DFT results

Ba₂Ag₂PBi [No. 187], (11-20) slab, 4.7 Å thick film; r²SCAN+D3(BJ); EA: 2.58 eV
molysite (FeCl3) [R-3], sheet, 1 layer; LDA (remark: not the ground state); EA: 6.89 eV
magnesium germanium nitride [No. 156], (11-20) slab, 11.2 Å thick film; GGA-PBE; EA: 4.03 eV
Sn₂GeSe₆, sheet; GGA-PBEsol; EA: 5.45 eV
Bi6Te6SeS2, sheet; GGA-PBE; EA: 4.55 eV
Sb₂SSeTe [No. 160], sheet, 3 layers thick; LDA (remark: doubtful); EA: 4.72 eV
In₅GaSe₆, sheet; HSE03 (remark: doubtful); EA: 4.34 eV
WSSe [R3m], sheet, 4 layers; PBE+D3(BJ) (remark: doubtful); EA: 5.53 eV
GeSe, Pb substituting for Ge in a sheet, 1 in 16; HSE06@PBE (remark: doubtful); EA: 2.96 eV
InGa₂P₂As [No. 44], (100) slab, 8.1 Å thick film; HSE06@PBE; EA: 3.60 eV
ordered Ga₀.₅Al₀.₅As [No. 31], (100) slab, 8.1 Å thick film; r²SCAN; EA: 4.03 eV
Ge₂NI [No. 31], sheet, 2 layers thick; GGA-PBE; EA: 4.13 eV
Bi₂InSbTe₆, sheet; HSE06@PBE (remark: doubtful); EA: 4.57 eV
fluorite calcium fluoride, (111) slab, 12.6 Å thick film; GGA-PBE; EA: 1.31 eV
α-quartz germanium dioxide, (0001) slab, 7.7 Å thick film; HSEsol; EA: 5.42 eV
InGaAlAs₃ [No. 44], (010) slab, 6.2 Å thick film; PBE0@PBE; EA: 4.16 eV
ordered Cd₀.₅Hg₀.₅Te [No. 160], (11-20) slab, 9.2 Å thick film; r²SCAN; EA: 4.00 eV
HfO2 [P42/nmc], (100) surface, 8.9 Å film; PBE0@PBE; EA: 1.01 eV; vs experiment: HfO2 (phase not stated): electron affinity 2.7 eV
rock-salt sodium chloride [No. 225], (110) slab, 10.1 Å thick film; PBE0@PBE; EA: 1.37 eV; vs experiment: NaCl (rock salt, Fm-3m): electron affinity 0.5 eV (single crystal, from lowering of Na work function at Na colloids in NaCl, photoconductivity versus photoemission threshold)
indium sulfide [No. 167], (0001) slab, 11.7 Å thick film; HSE06+D3(BJ); EA: 5.69 eV
Si₃Ge₂Sn [No. 156], (11-20) slab, H-terminated 4.0 Å slab; GGA-PBE; EA: 2.91 eV
AlB3N3P [Cm], (010) surface, 4.2 Å film; vdW-DF-C09; EA: 4.74 eV
InGaS₃ [No. 12], (001) slab, 14.0 Å thick film; HSE; EA: 5.47 eV
Bi₂Sb₂STeSe₄ [No. 6], sheet, 1 ML; PBE+D3(BJ) (remark: doubtful); EA: 4.96 eV